{"formula": "rhombohedral BaTiO3", "case": "Mg_i defect", "xc": "HSE06", "remark": "this charge state isn't settled", "distance from the Mg atom to its nearest neighbour, O (charge +2) [Å]": 1.93, "distance from the Mg atom to its nearest neighbour, O (charge +1) [Å]": 1.93}